{"formula": "indium zinc oxide (amorphous, 1 In per 5 Zn)", "case": "O atom (bonded to 1 In and 3 Zn; 2.83 Å from the defect) at interstitial H (charge +1; as a hydroxyl; nearest metals Zn at 2.4 Å, Zn at 2.4 Å, Zn at 2.4 Å, Zn at 2.5 Å and Zn at 2.5 Å)", "xc": "LAK on r²SCAN geometries", "remark": "such values missed their lab check; a learned potential made the glass; the sign means little, as η is near 1", "oxygen-17 quadrupolar coupling C_Q [MHz]": 2.21}
{"formula": "InGaZnO₄ quenched into the amorphous state at 270 K ps⁻¹", "case": "O atom (bonded to 1 In and 3 Zn; 3.12 Å from the defect) at interstitial H (charge -1; as H on metal; nearest metals Zn at 1.6 Å, In at 2.1 Å, Ga at 2.3 Å, Ga at 2.9 Å and Ga at 3.0 Å)", "xc": "HSE06 on r²SCAN geometries", "remark": "such values missed their lab check; a learned potential made the glass; usually not the lowest form at this charge", "oxygen-17 quadrupolar coupling C_Q [MHz]": 2.55}
{"formula": "indium gallium oxide (amorphous, 1 In per 5 Ga)", "case": "O atom (bonded to 3 Ga; 2.87 Å from the defect) at an O vacancy (charge 0; the missing O was bonded to 1 In and 3 Ga; nearest metals Ga at 1.3 Å, In at 2.2 Å, Ga at 2.4 Å, Ga at 3.0 Å and In at 3.5 Å)", "xc": "DFT (r2SCAN)", "remark": "such values missed their lab check; a learned potential made the glass", "oxygen-17 quadrupolar coupling C_Q [MHz]": 5.80, "quadrupole asymmetry parameter η": 0.51}
{"formula": "amorphous Ga2O3", "case": "O atom (bonded to 3 Ga; 3.73 Å from the defect) at an O vacancy holding two H (charge +2; as one H on metal and a hydroxyl; the missing O was bonded to 3 Ga; nearest metals Ga at 1.8 Å, Ga at 1.8 Å, Ga at 2.6 Å, Ga at 3.1 Å and Ga at 3.5 Å)", "xc": "DFT (r2SCAN)", "remark": "such values missed their lab check; a learned potential made the glass", "oxygen-17 quadrupolar coupling C_Q [MHz]": -4.76, "quadrupole asymmetry parameter η": 0.84}
{"formula": "amorphous InGaZnO_x (In/Ga/Zn molar ratio 1/3/2)", "case": "O atom (bonded to 1 In and 2 Ga at 1.86 to 2.05 Å), melt-quench model no. 5, without defects", "xc": "DFT (r2SCAN)", "remark": "such values missed their lab check; a learned potential made the glass", "oxygen-17 quadrupolar coupling C_Q [MHz]": 4.71, "quadrupole asymmetry parameter η": 0.58}
{"formula": "amorphous InGaZnO_x (In/Ga/Zn molar ratio 2/1/1)", "case": "O atom (bonded to 4 In; 3.36 Å from the defect) at interstitial H (charge -1; as a hydroxyl; nearest metals Zn at 2.4 Å, Ga at 2.9 Å, In at 2.9 Å, In at 2.9 Å and In at 3.0 Å)", "xc": "LAK on r²SCAN geometries", "remark": "such values missed their lab check; a learned potential made the glass; it may ionize in a larger cell; metals trap two of the electrons, and in HSE06 such forms are almost never as stable as charge +1", "oxygen-17 quadrupolar coupling C_Q [MHz]": 1.80}
{"formula": "amorphous InGaZnO_x (In/Ga/Zn molar ratio 4/1/1)", "case": "O atom (bonded to 3 In and 1 Zn; 3.28 Å from the defect) at interstitial H (charge +1; as a hydroxyl; nearest metals In at 2.6 Å, Zn at 2.6 Å, In at 2.7 Å, In at 2.8 Å and Ga at 3.2 Å)", "xc": "LAK on r²SCAN geometries", "remark": "such values missed their lab check; a learned potential made the glass", "oxygen-17 quadrupolar coupling C_Q [MHz]": 1.86}
{"formula": "amorphous In-Ga-Zn oxide (In:Ga:Zn = 1:2:1)", "case": "O atom (bonded to 2 Ga and 1 Zn; 3.15 Å from the defect) at interstitial H (charge +1; as a hydroxyl; nearest metals Ga at 2.4 Å, Ga at 2.4 Å, Ga at 2.7 Å, Ga at 2.8 Å and Ga at 3.2 Å)", "xc": "HSE06 on r²SCAN geometries", "remark": "such values missed their lab check; a learned potential made the glass; includes a lasting rearrangement of the glass", "oxygen-17 quadrupolar coupling C_Q [MHz]": 3.13}
{"formula": "amorphous InGaZnO_x (In/Ga/Zn molar ratio 1/1/4)", "case": "O atom (bonded to 1 In and 3 Zn at 1.96 to 2.27 Å), melt-quench model no. 3, without defects", "xc": "HSE06 on r²SCAN geometries", "remark": "such values missed their lab check; a learned potential made the glass; the sign means little, as η is near 1", "oxygen-17 quadrupolar coupling C_Q [MHz]": -2.77}
{"formula": "amorphous InGaZnO_x (In/Ga/Zn molar ratio 2/1/3)", "case": "O atom (bonded to 1 In, 1 Ga and 2 Zn; 3.14 Å from the defect) at interstitial H (charge -1; as H on metal; nearest metals Ga at 1.6 Å, Ga at 2.0 Å, Zn at 2.6 Å, Zn at 3.1 Å and In at 3.3 Å)", "xc": "HSE06 on r²SCAN geometries", "remark": "such values missed their lab check; a learned potential made the glass; usually not the lowest form at this charge; the sign means little, as η is near 1", "oxygen-17 quadrupolar coupling C_Q [MHz]": 4.38}
{"formula": "amorphous InGaZnO_x (In/Ga/Zn molar ratio 4/2/3)", "case": "O atom (bonded to 2 In and 1 Ga; 2.78 Å from the defect) at an O vacancy holding one H (charge -1; as H on metal; the missing O was bonded to 3 In; nearest metals In at 1.7 Å, In at 2.1 Å, In at 2.3 Å, Ga at 3.0 Å and Zn at 3.1 Å)", "xc": "LAK on r²SCAN geometries", "remark": "such values missed their lab check; a learned potential made the glass; it may ionize in a larger cell; metals trap two of the electrons, and in HSE06 such forms are almost never as stable as charge +1", "oxygen-17 quadrupolar coupling C_Q [MHz]": 4.45}
{"formula": "amorphous InGaZnO_x (In/Ga/Zn molar ratio 2/2/1)", "case": "O atom (bonded to 2 In and 1 Ga; 3.40 Å from the defect) at interstitial H (charge -1; as H on metal; nearest metals In at 1.7 Å, In at 3.1 Å, In at 3.2 Å, Ga at 3.4 Å and Ga at 3.5 Å)", "xc": "LAK on r²SCAN geometries", "remark": "such values missed their lab check; a learned potential made the glass; usually not the lowest form at this charge; includes a lasting rearrangement of the glass", "oxygen-17 quadrupolar coupling C_Q [MHz]": 5.54}
{"formula": "amorphous InGaZnO_x (In/Ga/Zn molar ratio 5/1/3)", "case": "O atom (bonded to 4 In; 2.87 Å from the defect) at interstitial H (charge -1; as a hydroxyl; nearest metals Zn at 2.4 Å, In at 2.6 Å, In at 2.7 Å, In at 2.7 Å and In at 2.8 Å)", "xc": "LAK on r²SCAN geometries", "remark": "such values missed their lab check; a learned potential made the glass; it may ionize in a larger cell; metals trap two of the electrons, and in HSE06 such forms are almost never as stable as charge +1", "oxygen-17 quadrupolar coupling C_Q [MHz]": -2.63}
{"formula": "indium zinc oxide (amorphous, 5 In per 1 Zn)", "case": "O atom (bonded to 3 In and 1 Zn at 2.02 to 2.23 Å), melt-quench model no. 1, without defects", "xc": "r²SCAN with semicore states", "remark": "such values missed their lab check; a learned potential made the glass", "oxygen-17 quadrupolar coupling C_Q [MHz]": -1.42}
{"formula": "indium gallium oxide (amorphous, 3 In per 1 Ga)", "case": "O atom (bonded to 3 In and 1 Ga; 2.98 Å from the defect) at an O vacancy (charge +2; the missing O was bonded to 1 In and 2 Ga; nearest metals Ga at 2.0 Å, Ga at 2.1 Å, In at 2.2 Å, Ga at 3.2 Å and In at 3.2 Å)", "xc": "LAK on r²SCAN geometries", "remark": "such values missed their lab check; a learned potential made the glass", "oxygen-17 quadrupolar coupling C_Q [MHz]": 2.54}
{"formula": "gallium zinc oxide (amorphous, 1 Ga per 2 Zn)", "case": "O atom (bonded to 1 Ga and 2 Zn at 1.79 to 2.01 Å), melt-quench model no. 2, without defects", "xc": "DFT (r2SCAN)", "remark": "such values missed their lab check; a learned potential made the glass", "oxygen-17 quadrupolar coupling C_Q [MHz]": 4.95, "quadrupole asymmetry parameter η": 0.66}
{"formula": "indium gallium oxide (amorphous, 1 In per 2 Ga)", "case": "O atom (bonded to 3 Ga; 2.81 Å from the defect) at an O vacancy holding two H (charge 0; as two H on metals; the missing O was bonded to 1 In and 2 Ga; nearest metals Ga at 1.9 Å, In at 2.4 Å, In at 3.1 Å, Ga at 3.3 Å and Ga at 3.4 Å)", "xc": "LAK on r²SCAN geometries", "remark": "such values missed their lab check; a learned potential made the glass; includes a lasting rearrangement of the glass", "oxygen-17 quadrupolar coupling C_Q [MHz]": 5.83}
{"formula": "gallium zinc oxide (amorphous, 5 Ga per 1 Zn)", "case": "O atom (bonded to 2 Ga at 1.79 Å), melt-quench model no. 2, without defects", "xc": "HSE06 on r²SCAN geometries", "remark": "such values missed their lab check; a learned potential made the glass", "oxygen-17 quadrupolar coupling C_Q [MHz]": -5.63}
{"formula": "amorphous InGaZnO_x (In/Ga/Zn molar ratio 1/3/6)", "case": "O atom (bonded to 4 Zn at 1.91 to 2.09 Å), melt-quench model no. 4, without defects", "xc": "LAK on r²SCAN geometries", "remark": "such values missed their lab check; a learned potential made the glass", "oxygen-17 quadrupolar coupling C_Q [MHz]": 0.99}
{"formula": "amorphous InGaZnO_x (In/Ga/Zn molar ratio 1/1/2)", "case": "O atom (bonded to 1 In and 3 Zn; 2.52 Å from the defect) at an O vacancy (charge 0; the missing O was bonded to 2 In and 2 Zn; nearest metals Zn at 1.7 Å, In at 1.8 Å, In at 2.5 Å, Zn at 2.6 Å and Zn at 3.5 Å)", "xc": "HSE06 on r²SCAN geometries", "remark": "such values missed their lab check; a learned potential made the glass", "oxygen-17 quadrupolar coupling C_Q [MHz]": 2.35}
{"formula": "amorphous InGaZnO_x (In/Ga/Zn molar ratio 10/1/1)", "case": "O atom (bonded to 4 In; 3.12 Å from the defect) at an O vacancy holding two H (charge +2; as one H on metal and a hydroxyl; the missing O was bonded to 4 In; nearest metals In at 2.1 Å, In at 2.2 Å, In at 2.3 Å, In at 2.3 Å and In at 3.4 Å)", "xc": "DFT (r2SCAN)", "remark": "such values missed their lab check; a learned potential made the glass", "oxygen-17 quadrupolar coupling C_Q [MHz]": -1.86, "quadrupole asymmetry parameter η": 0.28}
{"formula": "indium gallium oxide (amorphous, 1 In per 1 Ga)", "case": "O atom (bonded to 2 In and 1 Ga; 2.81 Å from the defect) at an O vacancy (charge +2; the missing O was bonded to 1 In and 3 Ga; nearest metals In at 2.0 Å, Ga at 2.3 Å, Ga at 2.5 Å, Ga at 2.6 Å and Ga at 2.9 Å)", "xc": "HSE06 on r²SCAN geometries", "remark": "such values missed their lab check; a learned potential made the glass", "oxygen-17 quadrupolar coupling C_Q [MHz]": 6.28}
{"formula": "amorphous In-Ga-Zn oxide (In:Ga:Zn = 5:1:6)", "case": "O atom (bonded to 2 In and 3 Zn at 2.04 to 2.43 Å), defect-free, quenched sample 4", "xc": "HSE06 on r²SCAN geometries", "remark": "such values missed their lab check; a learned potential made the glass", "oxygen-17 quadrupolar coupling C_Q [MHz]": 1.53}
{"formula": "amorphous In-Ga-Zn oxide (In:Ga:Zn = 2:3:1)", "case": "O atom (bonded to 2 In and 1 Ga; 3.89 Å from the defect) at an O vacancy (charge +2; the missing O was bonded to 2 In, 1 Ga and 1 Zn; nearest metals Ga at 1.7 Å, Zn at 2.1 Å, In at 2.4 Å, In at 2.5 Å and In at 3.5 Å)", "xc": "HSE06 on r²SCAN geometries", "remark": "such values missed their lab check; a learned potential made the glass; includes a lasting rearrangement of the glass", "oxygen-17 quadrupolar coupling C_Q [MHz]": 5.07}
{"formula": "amorphous InGaZnO_x (In/Ga/Zn molar ratio 3/1/2)", "case": "O atom (bonded to 1 Ga and 3 Zn at 1.92 to 2.02 Å), melt-quench model no. 3, without defects", "xc": "LAK on r²SCAN geometries", "remark": "such values missed their lab check; a learned potential made the glass", "oxygen-17 quadrupolar coupling C_Q [MHz]": 0.78}